[vdW-DF3-opt2] orthorhombic TiTaCo₂Al₄ in Pmm2, no. 25, neutral antisite cobalt on the tantalum sublattice (Co_Ta), 32-atom host supercell: density of states within about 0.4 eV of the Fermi energy = 0.590 states/eV per atom
[MS-PBEl] orthorhombic Ta₅Mo₃ in Pmm2, no. 25, neutral vacant molybdenum site (Va_Mo) (next to 4 Mo and 4 Ta), 32-atom host supercell: density of states within about 0.4 eV of the Fermi energy = 0.884 states/eV per atom
[vdW-DF2] rhombohedral La₈Ir₃Te₄Se in R-3m, no. 166, neutral native lanthanum interstitial (Laᵢ), 32-atom host supercell: density of states within about 0.4 eV of the Fermi energy = 0.759 states/eV per atom
[GGA-PBEsol] tetragonal MgLa₂Zn₃Al₄ in P-4m2, no. 115, neutral native zinc interstitial (Znᵢ), 30-atom host supercell: density of states within about 0.4 eV of the Fermi energy = 0.310 states/eV per atom
[GGA-PBEsol] RuIr6Ni in P4/mmm, neutral Ru-on-Ni antisite, 32-atom cell: density of states within about 0.4 eV of the Fermi energy = 0.981 states/eV per atom
[AM05] Zr₃AlC₂ MAX phase, oxygen-for-carbon substitution (O_C), O doping level: 25%: density of states within about 0.4 eV of the Fermi energy = 0.386 states/eV per atom
[rev-vdW-DF2] monoclinic Sc₂AsTe in C2/m, no. 12: density of states within about 0.4 eV of the Fermi energy = 0.487 states/eV per atom
[DFT-LDA] cubic AgCu₂ in Fd-3m, no. 227: density of states within about 0.4 eV of the Fermi energy = 0.315 states/eV per atom
[HSE06 hybrid DFT] orthorhombic Sc₅Ge₂Te₂ in Cmce, no. 64: density of states within about 0.4 eV of the Fermi energy = 0.641 states/eV per atom
[DFT-LDA] rhombohedral Te₃As₄ in R-3m, no. 166, neutral vacant tellurium site (Va_Te) (6-fold site), 49-atom host supercell: density of states within about 0.4 eV of the Fermi energy = 0.361 states/eV per atom
[r2SCAN meta-GGA] orthorhombic Pt₃Au in Pmmm, no. 47, neutral antisite gold on the platinum sublattice (Au_Pt) (next to 2 Au and 10 Pt), 32-atom host supercell: density of states within about 0.4 eV of the Fermi energy = 1.116 states/eV per atom
[r2SCAN meta-GGA] hexagonal Zr₂Se in P6₃/mmc, no. 194, chlorine-for-selenium substitution (Cl_Se), 1-in-8 replacement: density of states within about 0.4 eV of the Fermi energy = 0.654 states/eV per atom
[BEEF-vdW] orthorhombic MnFe₃Ni₈ in F222, no. 22, neutral vacant iron site (Va_Fe) (next to 2 Mn and 10 Ni), 36-atom host supercell: density of states within about 0.4 eV of the Fermi energy = 0.990 states/eV per atom, DOS spin polarization near EF = -44.74 %, net μ_spin per cell = 45.88 μB, largest on-site spin moment = 3.246 μB
[HSEsol] trigonal Au₂Ag₇InSn₂ in P3m1, no. 156: density of states within about 0.4 eV of the Fermi energy = 0.267 states/eV per atom
[r2SCAN+rVV10] monoclinic Y₃NbFe₈ in Cm, no. 8: density of states within about 0.4 eV of the Fermi energy = 0.574 states/eV per atom, DOS spin polarization near EF = -27.87 %, largest on-site spin moment = 2.563 μB
[GAM] trigonal Ti₂Ni₃CuAl₂ in P3m1, no. 156, cobalt-for-nickel substitution (Co_Ni) (next to 3 Al, 1 Cu, 3 Ni and 4 Ti), 1-in-12 replacement: density of states within about 0.4 eV of the Fermi energy = 0.719 states/eV per atom